[MACE-MPA-0 (machine-learned potential)] trigonal ZrWNbC3 [#156]: E_form = -0.46 eV/atom